monoclinic HfO2 (P21/c), vacancy of Hf, net spin 1 μB at charge -1 and 0 μB at charge -2, in a metastable form at charge -2 / r2SCAN (remark: one charge is never the lowest (negative U)) / mass-weighted displacement ΔQ between the charge states (-1/-2) 5.14 amu^½ Å / largest displacement of an atom between the charge states (-1/-2) 0.80 Å
β-Si₃N₄, Re incorporated on the Si sublattice, net magnetization 0 μB (q = -3), 1 μB (q = -4) / HSE06 (remark: one charge is never the lowest (negative U); an unsure charge correction) / mass-weighted displacement ΔQ between the charge states (-3/-4) 1.90 amu^½ Å / largest displacement of an atom between the charge states (-3/-4) 0.25 Å
zinc-blende SiGe (No. 216), Nb incorporated on the Si sublattice, ordered compound, not a random alloy, M_tot(q = 0) = 1 μB, M_tot(q = -1) = 2 μB / HISS / mass-weighted displacement ΔQ between the charge states (0/-1) 0.81 amu^½ Å / largest displacement of an atom between the charge states (0/-1) 0.03 Å
InGaZnO₄ (No. 10), O vacancy paired with a Ga-on-Zn antisite defect, ordered-cation cell, O site, neighbours 2 Ga + 2 Zn, d_avg = 1.99 Å, M = 1 μB (q = +2), M = 0 μB (q = +1), metastable at q = +2 / HISS (remark: one charge is never the lowest (negative U); the pair isn't bound at some charges) / mass-weighted displacement ΔQ between the charge states (+2/+1) 5.14 amu^½ Å / largest displacement of an atom between the charge states (+2/+1) 0.31 Å
diamond cubic Si, lattice vacancy paired with a substitutional Ge dopant, net magnetization 0 μB (q = 0), 1 μB (q = -1), metastable geometry for q = -1 / r2SCAN (remark: the spin is unsure) / mass-weighted displacement ΔQ between the charge states (0/-1) 2.65 amu^½ Å / largest displacement of an atom between the charge states (0/-1) 0.19 Å
α-quartz SiO₂, Zn incorporated on the Si sublattice, net magnetization 1 μB (q = +1), 0 μB (q = 0), metastable geometry for q = +1 / HSE06 (remark: it has rearranged away from the named sites; the same atoms are lower as another defect) / mass-weighted displacement ΔQ between the charge states (+1/0) 8.17 amu^½ Å / largest displacement of an atom between the charge states (+1/0) 0.90 Å
4H-SiC (P63mc), S on Si's site, on the quasi-cubic site of Si, net spin 0 μB at charge +2 and 1 μB at charge +1 / HSE06 (remark: the same atoms are lower as another defect) / mass-weighted displacement ΔQ between the charge states (+2/+1) 1.99 amu^½ Å / largest displacement of an atom between the charge states (+2/+1) 0.38 Å
zinc-blende GaAs (F-43m), Pt on Ga's site, net spin 2 μB at charge +1 and 3 μB at charge 0 / HISS (remark: the spin is unsure) / mass-weighted displacement ΔQ between the charge states (+1/0) 2.02 amu^½ Å / largest displacement of an atom between the charge states (+1/0) 0.08 Å
m-ZrO₂, Te incorporated on the O sublattice, on O bonded to 3 Zr at 2.09 Å on average, magnetization 0 μB per cell at charge +8 and 1 μB per cell at charge +7 / DD-r2SCAN (remark: it has rearranged away from the named sites; one charge is never the lowest (negative U); an unsure charge correction) / mass-weighted displacement ΔQ between the charge states (+8/+7) 7.09 amu^½ Å / largest displacement of an atom between the charge states (+8/+7) 0.86 Å
Si₂N₂O (No. 36), Si vacancy, net magnetization 1 μB (q = -1), 0 μB (q = -2), metastable geometry for q = -1 / HSE06 (remark: one charge is never the lowest (negative U)) / mass-weighted displacement ΔQ between the charge states (-1/-2) 1.47 amu^½ Å / largest displacement of an atom between the charge states (-1/-2) 0.13 Å
β-Ga2O3 (C2/m), N on O's site, on the O site with 3 Ga neighbours at a mean 1.87 Å, net spin 1 μB at charge 0 and 0 μB at charge -1, in a metastable form at charge -1 / HISS / mass-weighted displacement ΔQ between the charge states (0/-1) 2.02 amu^½ Å / largest displacement of an atom between the charge states (0/-1) 0.17 Å
an O vacancy near the interface of SiO2 on Si(001) (model 2), 2.5 Å into the amorphous SiO2 from interface 1, at a site bonded to 2 Si / HSE06 (remark: one site in one model; one charge is only metastable; this method missed its lab check) / mass-weighted displacement ΔQ between the charge states (+2/+1) 3.7 amu^½ Å
hexagonal GaN, Ge incorporated on the N sublattice, net magnetization 3 μB (q = +2), 2 μB (q = +1), metastable geometry for q = +1 / HSE06 / mass-weighted displacement ΔQ between the charge states (+2/+1) 1.79 amu^½ Å / largest displacement of an atom between the charge states (+2/+1) 0.10 Å
wurtzite AlN (P63mc), vacancy of Al, net spin 1 μB at charge -2 and 0 μB at charge -3, in a metastable form at charge -2 / DD-r2SCAN / mass-weighted displacement ΔQ between the charge states (-2/-3) 1.32 amu^½ Å / largest displacement of an atom between the charge states (-2/-3) 0.13 Å
hexagonal La₂O₃ (No. 164), La vacancy, net magnetization 1 μB (q = -2), 0 μB (q = -3) / r2SCAN (remark: one charge is never the lowest (negative U)) / mass-weighted displacement ΔQ between the charge states (-2/-3) 3.54 amu^½ Å / largest displacement of an atom between the charge states (-2/-3) 0.25 Å
alpha-Al₂O₃ (No. 167), Ga incorporated on the Al sublattice, net magnetization 1 μB (q = +1), 0 μB (q = 0) / HSE06 / mass-weighted displacement ΔQ between the charge states (+1/0) 1.88 amu^½ Å / largest displacement of an atom between the charge states (+1/0) 0.24 Å
H interstitial (H_i) near the interface, m-HfO₂(001) on a-SiO₂, 1.5 Å inside a-SiO₂ from interface 1, coordinated by 1 O (q = +1) or 1 Si (q = -1) / HSE06 (remark: one site in one model; a metastable level; the H stays a proton, with its electrons on the stack's own atoms; this method missed its lab check; includes rebonding) / mass-weighted displacement ΔQ between the charge states (0/-1) 13.9 amu^½ Å